* Ir-on-Ir(211) thermal ALD with a CpIr(CH2=CHCH=CH2) half-cycle followed by the N₂H₄ half-cycle, doses: 10 Pa for 2 s then 100 Pa for 10 s, with 5 s purges: a mean-field microkinetic model on rev-vdW-DF2 (worse than guessing on published processes) (remark: this model missed its lab check; every site acts as a step edge in the model; the precursor already loosens a ligand as it lands; the model has no sink for the precursor's carbon, so any that stays limits growth; self-limited growth) net Ir loading per cycle at T = 400 °C 6.3 atoms/nm²
* thermal ALD of IrSi on Si-terminated IrSi(011) (axes b < a < c) from IrH(PF3)4, then SiH3Cl, doses: 10 Pa for 2 s then 100 Pa for 10 s, with 5 s purges: a mean-field microkinetic model on RPBE//rev-vdW-DF2 (worse than guessing on published processes) (remark: this model missed its lab check; growth from the precursor alone may be false; saturation is unsure, as dense layers rebuild the surface; no growth of IrSi; that may be false, as this functional puts deposition too far uphill; not yet steady) net Ir loading per cycle at T = 100 °C 0.00 atoms/nm², net Si loading per cycle at T = 100 °C 0.00 atoms/nm², net Ir loading per cycle at T = 200 °C 0.00 atoms/nm², net Si loading per cycle at T = 200 °C 0.010 atoms/nm²